Calculated properties

When ThNa₂As₂ (space group P3̄m1) (-1.2% biaxial strain in the (11-20) plane) is calculated with r2SCAN meta-GGA, the energy relative to the unstrained cell is 2.206 meV/atom and the mean in-plane stress, positive in tension is -1.149 GPa.

We ran DFT (PBEsol) on K2GeBr4 (space group C2/m) (+1% biaxial strain in the (001) plane) and found that its energy relative to the unstrained cell is 0.547 meV/atom and its mean in-plane stress, positive in tension is 0.276 GPa.

When Bi₃Al₂Ga₃Sb₂ (space group C2) (+0.8% biaxial strain in the (001) plane) is calculated with SevenNet-l3i5 (machine-learned potential), the energy relative to the unstrained cell is 0.669 meV/atom and the mean in-plane stress, positive in tension is 0.409 GPa.

When AlPS₄ (space group I4̄) (-2% biaxial strain in the (001) plane) is calculated with r2SCAN+D4, the energy relative to the unstrained cell is 1.414 meV/atom and the mean in-plane stress, positive in tension is -0.484 GPa.

When MgSn₃O₄ (space group Amm2) (+4.5% shear strain between [010] and [100]) is calculated with DFT-LDA, the energy relative to the unstrained cell is 9.200 meV/atom and the shear stress is 3.878 GPa.

When InSbSeTe₂ (space group C2/m) (+2% uniaxial strain along [010]) is calculated with r2SCAN+D3(BJ), the energy relative to the unstrained cell is 2.077 meV/atom and the uniaxial stress, positive in tension is 1.086 GPa.

When WO3 (space group Pm-3m) (+4.5% shear strain between [001] and [110]) is calculated with r2SCAN meta-GGA, the energy relative to the unstrained cell is 6.477 meV/atom and the shear stress is 3.376 GPa.

When wurtzite BP (space group P63mc) (+0.75% biaxial strain in the (11-20) plane) is calculated with DFT (PBEsol), the energy relative to the unstrained cell is 1.482 meV/atom and the mean in-plane stress, positive in tension is 3.343 GPa.

When orthorhombic Sb₂Se₃ (-2% biaxial strain in the (100) plane) is calculated with rVV10, the energy relative to the unstrained cell is 4.757 meV/atom and the mean in-plane stress, positive in tension is -1.329 GPa.

When stannite Cu2CdGeSe4 (space group I-42m) (-3.6% biaxial strain in the (001) plane) is calculated with DFT-LDA, the energy relative to the unstrained cell is 14.42 meV/atom and the mean in-plane stress, positive in tension is -2.967 GPa.

When Mg₄SSe₃ (space group Pm3̄m) (+1.6% uniaxial strain along [110]) is calculated with optPBE-vdW, the energy relative to the unstrained cell is 1.685 meV/atom and the uniaxial stress, positive in tension is 1.689 GPa.

When In₇PAs₆ (space group R3m) (+1% uniaxial strain along [11-20]) is calculated with DFT (PBEsol), the energy relative to the unstrained cell is 0.619 meV/atom and the uniaxial stress, positive in tension is 0.720 GPa.